Computed values

[r2SCAN+D3(BJ)-ATM] Cd5Zn2Te7 in R3m, Bi substituting for Te (site 5 of 7), 1 in 21 (remark: doubtful: the moment doesn't fit the electron count, so bands are partly filled on this k-mesh): total magnetization of the cell = 0.556 μB, largest on-site spin moment = 0.137 μB
[TM] Fr2NbSeBr5 in I4mm, (100) surface, slab thickness = 15.1 Å: VBM depth below vacuum = 6.06 eV